silver aluminum telluride AgAl5Te8 (space group #111) | a search for surface states (r²SCAN+rVV10) | theoretical reach of empty surface states into the gap 0.02 eV | theoretical reach of filled surface states into the gap 0.05 eV | theoretical part of the gap that surface states fill 0.07 eV
Ag2ZnBe3Al2Te8 (space group #81) | a search for surface states (r²SCAN+rVV10) (remark: may differ on a face or cut of like energy) | theoretical reach of empty surface states into the gap 0.17 eV | theoretical reach of filled surface states into the gap 0.06 eV | theoretical part of the gap that surface states fill 0.23 eV
magnesium cadmium zinc sulfide Mg2CdZn2S5 (space group #5) | a search for surface states (r²SCAN) (remark: may differ on a face or cut of like energy) | theoretical reach of empty surface states into the gap 0.00 eV | theoretical reach of filled surface states into the gap 0.06 eV | theoretical part of the gap that surface states fill 0.06 eV
Ba2Ge3SiO10 (space group Pc) | a search for surface states (r²SCAN) | theoretical reach of empty surface states into the gap 0.07 eV | theoretical reach of filled surface states into the gap 0.13 eV | theoretical part of the gap that surface states fill 0.20 eV
Ga8SbAs7 (space group #216) | a search for surface states (r²SCAN) | theoretical reach of empty surface states into the gap 0.00 eV | theoretical reach of filled surface states into the gap 0.00 eV | theoretical part of the gap that surface states fill 0.00 eV
Nd3AsSe3 (space group P213) | a search for surface states (r²SCAN+rVV10) (remark: may differ on a face or cut of like energy; 4f levels left out) | theoretical reach of empty surface states into the gap 0.00 eV | theoretical reach of filled surface states into the gap 0.00 eV | theoretical part of the gap that surface states fill 0.00 eV
Ga2Ge2O7 (space group P2/m) | a search for surface states (r²SCAN) | theoretical reach of empty surface states into the gap 0.34 eV | theoretical reach of filled surface states into the gap 0.18 eV | theoretical part of the gap that surface states fill 0.52 eV
Cu2CdSnSe2S2 (space group C2) | a search for surface states (r²SCAN) | theoretical reach of empty surface states into the gap 0.00 eV | theoretical reach of filled surface states into the gap 0.00 eV | theoretical part of the gap that surface states fill 0.00 eV
Be2Ga5P5Se2 (space group #44) | a search for surface states (r²SCAN) | theoretical reach of empty surface states into the gap 0.00 eV | theoretical reach of filled surface states into the gap 0.00 eV | theoretical part of the gap that surface states fill 0.00 eV
SrPbS2 (space group R-3m) | a search for surface states (r²SCAN+rVV10) (remark: may differ on a face or cut of like energy) | theoretical reach of empty surface states into the gap 0.00 eV | theoretical reach of filled surface states into the gap 0.00 eV | theoretical part of the gap that surface states fill 0.00 eV
magnesium germanium phosphide (space group #33) | a search for surface states (r²SCAN) (remark: may differ on a face or cut of like energy) | theoretical reach of empty surface states into the gap 0.21 eV | theoretical reach of filled surface states into the gap 0.00 eV | theoretical part of the gap that surface states fill 0.21 eV
Mg9Sb2AsN3 (space group #164) | a search for surface states (r²SCAN+rVV10) (remark: may differ on a face or cut of like energy) | theoretical reach of empty surface states into the gap 0.28 eV | theoretical reach of filled surface states into the gap 0.00 eV | theoretical part of the gap that surface states fill 0.28 eV
indium aluminum nitride InAlN2 (space group #33) | a search for surface states (r²SCAN) (remark: may differ on a face or cut of like energy) | theoretical reach of empty surface states into the gap 0.22 eV | theoretical reach of filled surface states into the gap 0.46 eV | theoretical part of the gap that surface states fill 0.68 eV
dibasic strontium phosphate (space group #2) | a search for surface states (r²SCAN) | theoretical reach of empty surface states into the gap 0.06 eV | theoretical reach of filled surface states into the gap 0.11 eV | theoretical part of the gap that surface states fill 0.16 eV
MgZn2Be3Te6 (space group Pna21) | a search for surface states (r²SCAN+rVV10) (remark: may differ on a face or cut of like energy) | theoretical reach of empty surface states into the gap 0.05 eV | theoretical reach of filled surface states into the gap 0.00 eV | theoretical part of the gap that surface states fill 0.05 eV
barium acetylide (space group #152) | a search for surface states (r²SCAN) | theoretical reach of empty surface states into the gap 0.00 eV | theoretical reach of filled surface states into the gap 0.22 eV | theoretical part of the gap that surface states fill 0.22 eV
Al2BiAs (space group I-42d) | a search for surface states (r²SCAN+rVV10) (remark: may differ on a face or cut of like energy; a narrow gap among heavy atoms, without spin-orbit coupling) | theoretical reach of empty surface states into the gap 0.38 eV | theoretical reach of filled surface states into the gap 0.00 eV | theoretical part of the gap that surface states fill 0.38 eV
CdZnSi2As4 (space group #82) | a search for surface states (r²SCAN) (remark: may differ on a face or cut of like energy) | theoretical reach of empty surface states into the gap 0.52 eV | theoretical reach of filled surface states into the gap 0.00 eV | theoretical part of the gap that surface states fill 0.52 eV
calcium lead sulfide CaPbS2 (space group #227) | a search for surface states (r²SCAN+rVV10) | theoretical reach of empty surface states into the gap 0.00 eV | theoretical reach of filled surface states into the gap 0.00 eV | theoretical part of the gap that surface states fill 0.00 eV
cadmium beryllium telluride Cd2BeTe3 (space group #14) | a search for surface states (r²SCAN+rVV10) (remark: may differ on a face or cut of like energy) | theoretical reach of empty surface states into the gap 0.00 eV | theoretical reach of filled surface states into the gap 0.00 eV | theoretical part of the gap that surface states fill 0.00 eV
CuPt-ordered GaAlAs2 | a search for surface states (r²SCAN) (remark: may differ on a face or cut of like energy) | theoretical reach of empty surface states into the gap 0.05 eV | theoretical reach of filled surface states into the gap 0.00 eV | theoretical part of the gap that surface states fill 0.05 eV